Simulation summary

| compound | space group | theory | remark | TaAl3–TaCo3 mixing energy (I4/mmm endmembers as reference) [meV per atom] |
|---|---|---|---|---|
| Ta2Al3Co3 | No. 21 | LAK | doubtful: it includes the strain energy of another functional's geometry | 62.30 |